Calculated properties

With PBE+U, we obtain for K3MnNiO4 [Cmcm] a formation energy of -1.6 eV/atom.
Calculations on Rh₃Si₂Se₂ [#166] with PBE (remark: doubtful: it includes the strain energy of another functional's geometry) yield a formation energy of -0.2 eV/atom.
With LDA, we obtain for GaAlO₃ [#146] (remark: doubtful: it includes the strain energy of another functional's geometry) a formation energy of -2.7 eV/atom.
Calculations on Pb₂SeTe [#156] with RPBE yield a formation energy of -0.4 eV/atom.
With PBEsol, we obtain for LuSc₂F₉ [#65] a formation energy of -4.0 eV/atom.
Calculations on TiNbAl2 [R-3m] with PBE yield a formation energy of -0.1 eV/atom.
With rev-vdW-DF2, we obtain for WTaTe₄ [#187] a formation energy of -0.2 eV/atom.
Calculations on AlInGa₂O₆ [#146] with SevenNet-l3i5 (machine-learned potential) yield a formation energy of -2.0 eV/atom.